Computed values

At the DFT-r2SCAN level, Gd3GaO [Pm-3m] shows a bulk modulus B$_0$ of 86 GPa. According to DFT-HSE06, PdP$_2$O$_6$ [Pmna] has a calculated smallest direct band-gap energy E$_g$,dir of 4.10 eV. According to DFT-r2SCAN, Ti7NbN8 [Fm-3m] has a volume of 9.7 Å³ per atom. According to DFT-r2SCAN, an YRh$_5$(20$\bar{2}$1) slab [P6/mmm] has a surface energy γ of 1.93 J m-2. According to DFT-r2SCAN, a Ti$_3$Mo$_3$B$_4$(031) slab [Amm2] has a surface energy γ of 3.27 J m-2. At the r²SCAN+rVV10 level, Pr$_3$Sb$_2$Te [Immm] shows a formation enthalpy of -1.58 eV/atom. According to DFT-r2SCAN, GeSe$_2$ [I$\bar{4}$2d] has a formation enthalpy of -0.31 eV/atom. In the lab, GeSe2 (phase not stated) shows a formation enthalpy of -93.2 kJ/mol (single crystal, 298.15 K, mean of two discrepant calorimetric methods, uncertainty 12 kJ/mol, fluorine combustion). According to DFT-r2SCAN, Suzuki-type Na$_6$CdCl$_8$ has a formation enthalpy of -1.96 eV/atom. According to DFT-r2SCAN, Fe4CoAl5 [P4/mmm] (no spin) has a formation enthalpy of -0.17 eV/atom. At the DFT-r2SCAN level, DyIrGe [Pnma] shows a ξ$_{clean}$ (r²SCAN) of 3042 nm, a clean-limit London penetration depth (r2SCAN) of 83 nm, a λ⟨ω²⟩ (r2SCAN) of 78 meV² and a logarithmic moment ω$_{log}$ of the Eliashberg spectral function at the r2SCAN level of 11.7 meV. At the DFT-r2SCAN level, HfMnGe [P$\bar{6}$2m] shows a net magnetic moment μ of 0.94 μ_B/atom. At the DFT-r2SCAN level, a NiPdSi$_2$(011) slab [Pmc2$_1$] (nonmagnetic calculation) shows a surface energy γ of 1.63 J m-2. At the r²SCAN+rVV10 level, an InTaS$_2$(0001) slab [P$\bar{6}$m2] shows a surface energy γ of 0.48 J m-2. According to DFT-r2SCAN, Ti$_4$Co$_7$Si$_6$ [Im$\bar{3}$m] has a product λ⟨ω²⟩ of EPC constant and mean square phonon frequency in r2SCAN, with any SOC correction of 288 meV² and a logarithmically averaged phonon energy ħω_log of 25.9 meV. At the r²SCAN, quasi-harmonic to first order level, ordered TiGe$_{0.125}$Si$_{0.875}$ [P$\bar{1}$] shows a r2SCAN lattice thermal expansion coefficient (1/a)(da/dT) at 300 K of 8.6 10⁻⁶/K, a r2SCAN lattice thermal expansion coefficient (1/b)(db/dT) at 300 K of 8.5 10⁻⁶/K and a r²SCAN linear thermal expansion coefficient α$_c$ at 300 K of 7.8 10⁻⁶/K. At the r²SCAN+rVV10 with the RPA's correction level, the neutral oxygen vacancy in LiGaSi$_2$O$_6$ [C2/c] shows a RPA-corrected vacancy formation energy of the most electronegative element of 5.44 eV.